Calculated properties

formula	space group	case	functional	remark	result
gaseous Al(NMe2)2	-	-	ωB97M-V//PBE0-D3(BJ)	-	ground-state spin multiplicity (2S+1) 2
adsorbed Ag2 cluster on otherwise adsorbate-free wurtzite ZnO(10-10)	-	lowest form found, unreacted with the surface	r2SCAN+rVV10	this method missed its lab check	average adatom–adatom binding energy per atom of the cluster, isolated-adatom reference (positive = attractive) 0.77 eV; detachment energy of one atom to an isolated adatom 1.54 eV; per-atom energy with the bulk metal as zero 1.04 eV; average binding energy per atom of the supported cluster, free-atom reference (positive = bound) 2.13 eV
non-crystalline SiO2 with 4.1 surface OH groups per square nanometer	-	WCl5 adsorbed on a full inhibitor layer of bis(dimethylamino)dimethylsilane (bound by SiMe2(NMe2)2 + H* → SiC4H12N* + C2H7N; 2.1 per nm²), less one molecule per cell,, 1.45 nm² cell	transition-state theory on rev-vdW-DF2//r2SCAN+rVV10	not checked against measurements; a better pose may have been missed; one patch of a glass that a learned potential made; the reference layer relaxed to a lower form; the slab has a lower form; with estimated vibrations	activation energy of non-dissociative desorption at 400 °C (Arrhenius) 0.77 eV; log10(k_des/s⁻¹) for molecular desorption at 250 °C 10.2; log10(k_des/s⁻¹) for molecular desorption at 400 °C 11.9; log10(k_des/s⁻¹) for molecular desorption at 550 °C 12.9
CH2CCH* on Mo(111)	-	-	optB88-vdW//rev-vdW-DF2	the same calculation in rev-vdW-DF2 missed its lab check	formation energy referenced to gas-phase CH4 and H2 2.01 eV
reaction ReO3F(g) + e⁻ → ReO3(g) + F⁻(g)	-	-	B2GP-PLYP-D3(BJ)//ωB97X-D3(BJ)	not checked against measurements	reaction threshold energy from thermochemistry at 0 K 2.18 eV
Al2O3 on SiO2/Si(001)	-	mean line of the regular Si atoms inside the amorphous SiO2 on the channel's lower face in a stack	PBEsol ΔSCF on HSE06 geometries	one small model of the interface; includes this model's interface dipole	silicon 2p photoelectron binding energy E_b below the Si valence-band top, calibrated to one experimental reference line 102.99 eV
reaction Ru(cyclo[CCHCHCHCH])(Cp)* → Ru(Cp)* + cyclo[CCHCHCHCH]* on Ru/Si-terminated CsCl-type RuSi(110)	-	-	harmonic transition-state theory on rev-vdW-DF2	this method missed its lab check on barriers; the saddle has no imaginary mode on a rigid slab; the barrier may be too low, as DFT didn't follow the whole path	decadic logarithm of the forward rate coefficient in s⁻¹ at 200 °C 1.3; decadic logarithm of the forward rate coefficient in s⁻¹ at 300 °C 3.3; decadic logarithm of the forward rate coefficient in s⁻¹ at 400 °C 4.8; log10 of the reverse reaction rate per site in s⁻¹ at unit coverages and 300 °C 6.5
non-crystalline TiO2 with 4.1 surface OH groups per square nanometer	-	reaction O-H* + Mo(NtBu)2(NMe2)2 → O-Mo(NtBu)2(NMe2)* + HNMe2 (Mo(NtBu)2(NMe2)2 = bis(tert-butylimido)bis(dimethylamido)molybdenum), 1.46 nm² cell, gas at 10 Pa	transition-state theory on HSE06-D3(BJ)//r2SCAN+rVV10	r2SCAN+rVV10 missed its lab check on sticking probabilities; a lower path may exist; one patch of a glass that a learned potential made; with estimated vibrations	log₁₀ of the net reaction rate per surface site (s⁻¹) at 150 °C, side reactions ignored 4.2; log₁₀ of the net reaction rate per surface site (s⁻¹) at 250 °C, side reactions ignored 4.1; log₁₀ of the net reaction rate per surface site (s⁻¹) at 350 °C, side reactions ignored 3.6; log₁₀ of the net reaction rate per surface site (s⁻¹) at 450 °C, side reactions ignored 2.8
Ge(100)-(2×1), with one OH and one H on each dimer, and every OH on the same side of the row	-	band of the O-H stretch of OH bonded to Ge (3 modes per cell) at the reacting site before the step O-H* + Hf(NEtMe)4 → O-Hf(NEtMe)3* + HNEtMe, 1.3 nm² cell	r2SCAN+rVV10	-	intensity-weighted band centre (harmonic) 3759 cm⁻¹; anharmonic vibrational frequency in the Morse approximation 3571 cm⁻¹; harmonic vibrational frequency upon H-to-D isotopic substitution 2737 cm⁻¹
wurtzite AlN	#186	Si substitutional on Al, charge +1, atom: Al with 4 N at 1.87 to 1.95 Å, 3.1 Å from the defect	PBEsol ΔSCF on r2SCAN geometries	such values missed their lab check, which had only other elements	ΔBE(Al 2p) vs. defect-free bulk 0.62 eV
Y,Nb co-doped antipolar orthorhombic Pbca Hf0.5Zr0.5O2 with 12.5% Y and 12.5% Nb on the cation sites	-	stress-free, one quasi-random Hf12Zr12Y4Nb4O64 cell	r2SCAN+rVV10	-	Q_Bader(Y), mean 2.24 e; Q_Bader(Hf), mean 2.73 e; Q_Bader(Zr), mean 2.69 e; Q_Bader(Nb), mean 2.88 e; Q_Bader(O), mean -1.34 e
gaseous Mo(C2H4)(CO)2	-	name: dicarbonyl(ethylene)molybdenum	CCSD(T)//ωB97X-D3(BJ)	not checked against measurements	IE_v 7.51 eV; vertical first electron affinity 1.02 eV; adiabatic EA 1.11 eV; first VDE of the corresponding monoanion 1.73 eV
amorphous In-Ga-Zn-O (In:Ga:Zn = 2:1:1)	-	H atom (neighbours Ga at 1.90 Å (which has 4 O), In at 2.01 Å (6 O); nearest O at 2.42 and 2.50 Å) at interstitial H (charge -1; as H on metal; nearest metals Ga at 1.9 Å, In at 2.0 Å, Zn at 2.5 Å, In at 3.0 Å and In at 3.1 Å)	HSE06 on r2SCAN geometries	such values missed their lab check, which had only other elements; a learned potential made the glass; usually not the lowest form at this charge	²H quadrupolar coupling constant (C_Q) 0.032 MHz; electric field gradient asymmetry parameter 0.69
4H-SiC	#186	Ru substitutional on Si, in its lowest form at each charge	r²SCAN	not checked against measurements	Ω_rel for q = +1 with E_F at the valence-band maximum 4.6 Å³; V_rel (q = +1, E_F = CBM) 5.0 Å³; linear strain dependence of the formation energy under in-plane biaxial tension on (001), defect charge +1, Fermi level pinned at the valence band edge -154 meV/%; minimum ∂E_form/∂ε over orientations, uniaxial tension along [100] with lateral relaxation, charge state +1, Fermi level at E_v -62 meV/%; upper limit over orientations of the formation energy vs. tensile strain slope, uniaxial stress along [100], charge +1, Fermi energy at the valence band edge -62 meV/%
gas-phase reaction SiBr2(CH3)2 → SiBr2CH3 + CH3	-	-	RPBE//PBE0-D3(BJ)	not checked against measurements	enthalpy of reaction at 298 K 328.1 kJ/mol
Cl2(ads) on bare monoclinic-phase ZrO2(-111)	-	coverage 0.75 per nm², reacted: split into Cl (on O) and Cl (on Zr), 1 Cl-Cl bond opened	ωB97M-V//r2SCAN+rVV10	not checked against measurements; other products may be lower	adsorption energy with surface reaction, referenced to the gas-phase molecule (exothermic negative) -1.56 eV